formula & symmetry & theory & result \\
\hline
MoRh2Ir & Ama2 & DFT-r2SCAN & closest Mo–Rh contact distance 2.68 angstrom; closest Rh–Ir contact distance 2.69 angstrom \\
ordered InSb$_{0.5}$As$_{0.5}$ & P$\bar{4}$m2 & r2SCAN+rVV10 & reflectance at 450 nm 37 %; reflectance at 550 nm 38 %; reflectance at 633 nm 40 %; reflectance at 650 nm 40 % \\